First-principles data

crystal & system & method & vacuum-referenced highest occupied level of the unreacted slab [eV] & E_LUMO of the slab vs. vacuum (before the step) [eV] & energy of the slab's highest occupied state with respect to vacuum after reaction and desorption of any gaseous byproduct [eV] & slab ε_LUMO referenced to the vacuum level (after the step, any evolved gas removed) [eV] \\
\hline
α-cristobalite SiO2(101) surface with 4.9 single silanol groups/nm² & reaction O-Sn(NMe2)3* + H2S → O-Sn(NMe2)2(SH)* + HNMe2 (co-reactant's ligand exchange; following O-H* + Sn(NMe2)4 → O-Sn(NMe2)3* + HNMe2; the grafted Sn is bonded to one O of the surface), cell area 1.63 nm² & r2SCAN+rVV10 & -5.10 & -1.63 & -5.82 & -2.14 \\